- RaCo2P2 [I4/mmm]: r²SCAN V/N 18.6 A^3/atom
- ordered Cd<sub>0.5</sub>Zn<sub>0.5</sub>Ga<sub>2</sub>S<sub>4</sub> [P-4]: r²SCAN V/N 21.9 A^3/atom
- Ba3MgSn2 [Ibam]: r²SCAN V/N 40.5 A^3/atom
- La2Co3NiP4 [P-4m2]: r²SCAN V/N 15.2 A^3/atom